DFT results

formula, space group, case, functional, computed energy band gap [eV]
HgZnS2, P63mc, under uniaxial strain of +0.8% in the [11-20] direction, HSE06@PBE, 1.35